Formula & Space group & System & Functional & Result \\
\hline
rock-salt indium monoarsenide & Fm-3m, no. 225 & - & rSCAN & density of states within about 0.2 eV of the Fermi level 0.522 states/eV per atom; mean Fermi velocity 8.124 10⁵ m/s \\
HfZr5N6(100) & C2/m, no. 12 & 6.9 Å thick layer & DFT-r2SCAN & work function 2.0 eV \\